Crystal, Symmetry, Case, Theory, Remark, E_form [eV]
Ga1 Ir1 Zr4, P4/mcc, "neutral V_Zr, 24-atom cell, μi = μi(pure element)", r2SCAN meta-GGA, -, 2.92
Al2 Co8 Mo1 Nb1, P3m1, "neutral V_Co (site 1 of 4), 36-atom cell, μi = μi(pure element)", r²SCAN+rVV10, doubtful: it includes the strain energy of another functional's geometry, 1.07
Ga8Te3Se5, Pm, "neutral Te interstitial, 32-atom cell, from the pure elements", TM, doubtful: it includes the strain energy of another functional's geometry, 1.72
Fe3Pt4Ni5, P-4m2, "neutral C interstitial, 48-atom cell, from the pure elements", DFT (PBEsol), -, 1.20
C3 Cr1 Ta2, P3̄m1, "neutral V_Cr, 48-atom cell, μi = μi(pure element)", DFT (PBEsol), -, 3.45
Hf3 Ni4 Si2, P31m, "neutral V_Ni (9-fold site), 27-atom cell, μi = μi(pure element)", r2SCAN meta-GGA, -, 0.74
Cu1 Ga3 Ir4 La2, P4̄m2, "neutral Ga_Ir (site 1 of 3), 30-atom cell, μi = μi(pure element)", N12, doubtful: it includes the strain energy of another functional's geometry, 0.54
O4 W1 Y1, Cmmm, "neutral V_O (3-fold site), 24-atom cell, μi = μi(pure element)", vdW-DF-C09, doubtful: it includes the strain energy of another functional's geometry, 6.19
La1 Mg4 Zn1, Pmma, "neutral Mg_Zn, 24-atom cell, μi = μi(pure element)", DFT (PBEsol), -, 0.80
Cu10 In1 La1, Pmmm, "neutral V_Cu (site 3 of 5), 24-atom cell, μi = μi(pure element)", r2SCAN meta-GGA, -, 0.76
As5 Ga6 Sb1, P3m1, "neutral V_Ga (site 2 of 6), 36-atom cell, μi = μi(pure element)", DFT (PBEsol), doubtful, 2.88
Cd1 Se1 Te2 Zn2, C222, "neutral Liᵢ, 24-atom cell, μi = μi(pure element)", DFT (PBEsol), -, -0.33
ordered Mg₀.₇₅Cd₀.₂₅Se, P4̄3m, "neutral V_Cd, 32-atom cell, μi = μi(pure element)", DFT-LDA, doubtful: it includes the strain energy of another functional's geometry, 4.13
Cu1 Pd2 Sn1, P4/mmm, "neutral Cu_Sn, 32-atom cell, μi = μi(pure element)", HSE06 hybrid DFT, doubtful: it includes the strain energy of another functional's geometry, 0.59
Al8 Ni1 Y2, P4/mmm, "neutral Alᵢ, 33-atom cell, μi = μi(pure element)", MACE-MPA-0 (machine-learned potential), -, 0.76
Cd3 K2 P4 Sn1, P1, "neutral Cd_K (6-fold site), 30-atom cell, μi = μi(pure element)", r2SCAN meta-GGA, -, 2.19
ordered Hf₀.₂₅Ti₀.₇₅N, I4/mmm, "neutral V_N (next to 2 Hf and 4 Ti), 32-atom cell, μi = μi(pure element)", DFT (PBEsol), -, 3.23
N2 Te1 Zr2, P3̄m1, "neutral V_N, 30-atom cell, μi = μi(pure element)", DFT (PBEsol), -, 2.97
Ag1 Al7 Ca2, P4mm, "neutral V_Al (site 3 of 5), 40-atom cell, μi = μi(pure element)", r²SCAN+SOC, doubtful: it includes the strain energy of another functional's geometry, 1.09
Ge2 O7 Sn1 Zn1, C2, "neutral Zn_Ge, 33-atom cell, μi = μi(pure element)", HSE06 hybrid DFT, -, 5.48
MgCdZnO3, P63mc, "neutral O vacancy (next to 1 Mg and 3 Zn), 48-atom cell, from the pure elements", MACE-MPA-0+D3(BJ) (machine-learned potential), -, 4.94
C3 Si2 Ti1, Cm, "neutral Cᵢ, 48-atom cell, μi = μi(pure element)", SCAN, doubtful: it includes the strain energy of another functional's geometry, 2.00
Ru1 V15, Pm3̄m, "neutral v_V (site 1 of 4), ruthenium-rich, 32 atoms/cell", HSE06 hybrid DFT, doubtful: it includes the strain energy of another functional's geometry, 2.61
Ir3 La2 Pt1 Sn4, P4̄m2, "neutral V_Sn (site 3 of 3), 30-atom cell, μi = μi(pure element)", MACE-MPA-0 (machine-learned potential), -, 2.22
Au1 Bi2 Y1, C2/m, "neutral V_Y, 32-atom cell, μi = μi(pure element)", r2SCAN meta-GGA, -, 2.58
Ag2 Mo3 O16 Te3, C2, "neutral V_O (site 4 of 8), 24-atom cell, μi = μi(pure element)", HSE06 hybrid DFT, doubtful: it includes the strain energy of another functional's geometry, 2.67
InCu3Ga4O8, Pmm2, "neutral In-on-Ga antisite (site 1 of 2), 32-atom cell, from the pure elements", DFT (PBEsol), -, 1.54
Ni2 Pd1 Se2, C2/m, "neutral V_Ni, 40-atom cell, μi = μi(pure element)", r²SCAN+rVV10, -, 0.53
In6NP4As, R3, "neutral In vacancy (site 4 of 4), 24-atom cell, from the pure elements", DFT (PBEsol), -, 4.03
Ta5 Ti2, I4/mmm, "neutral Cᵢ, tantalum-rich, 35 atoms/cell", HSE06 hybrid DFT, doubtful: it includes the strain energy of another functional's geometry, -1.01
Cu2 Si1 Te3, Cm, "neutral Si_Te (next to 2 Cu and 2 Si), 30-atom cell, μi = μi(pure element)", r2SCAN meta-GGA, -, 1.11
C1 Se1 Y2, P6₃/mmc, "neutral V_Y, 32-atom cell, μi = μi(pure element)", vdW-DF-cx, doubtful: it includes the strain energy of another functional's geometry, 6.95